{"formula": "orthorhombic gallium niobate", "sg": "Cmmm", "xc": "HSE06@PBE", "calculated energy band gap [eV]": 3.47}
{"formula": "rhombohedral InScO3", "sg": "R-3c", "xc": "r2SCANh", "calculated energy band gap [eV]": 3.33}
{"formula": "tetragonal NbBi", "sg": "I4_1md", "case": "(001)-plane biaxial strain: +1.6%", "xc": "HSE06 hybrid DFT", "remark": "doubtful: the step to a band edge, which was taken from another method's bands, may not hold here", "calculated energy band gap [eV]": 0.00}
{"formula": "trigonal CaMn2P2", "sg": "P-3m1", "case": "without spin polarization", "xc": "r2SCAN meta-GGA", "calculated energy band gap [eV]": 0.00}